DFT results

InAl2As2Sb [Pm, No. 6]; r2SCAN (remark: without LO-TO splitting); highest phonon wavenumber at q = 0 (without LO–TO splitting): 354 1/cm
Cu2NiSiO4 [P2/m, No. 10], [001] axis strained by +1.6%, remaining dimensions unchanged; PBE0 (remark: without LO-TO splitting); highest phonon wavenumber at q = 0 (without LO–TO splitting): 776 1/cm
Cs2ThCl4IBr [Cm, No. 8]; HSE06 (remark: without LO-TO splitting); highest phonon wavenumber at q = 0 (without LO–TO splitting): 285 1/cm
V2MoO8 [Cmm2, No. 35], (001) plane strained biaxially by -1%; r2SCAN (remark: without LO-TO splitting); highest phonon wavenumber at q = 0 (without LO–TO splitting): 1026 1/cm